Calculated properties

According to DFT (PBE), Pb2HfTiO6 (I4mm) (remark: doubtful: it includes the strain energy of another functional's geometry) has a ΔH_f of -2.48 eV per atom. As measured, Ag (fcc, Fm-3m) has a bulk modulus of 100 GPa. According to PET-OMAD-S (machine-learned potential), 2H-silver (hexagonal close-packed starting structure) has a bulk modulus of 115 GPa. According to SCAN, NbPt6Si6 (P6/mmm) (at 10 GPa) has an average volume per atom of 14.2 Å³/atom. According to PET-OMat-S (machine-learned potential), TiTaNbC3 (P-3m1) (P-3m1 order with 33% unlike pairs) has a ΔH_f of -0.71 eV per atom.